First-principles data

Formula & System & Functional & Remark & Voronoi spin population of the atom [electrons] \\
\hline
silicon & (H$_\text{i}$ + O$_\text{i}$) complex, charge 0, spin 1/2, about Cs symmetry, nucleus: Si with 1 H at 1.56 Å, 1 O at 1.62 Å and 2 Si at 2.30 Å, 3.02 Å from the atom with the most spin & DD-PBE0 on HSE06 geometries & this charge is never the stable one; probably depends on the cell's size & 0.072 \\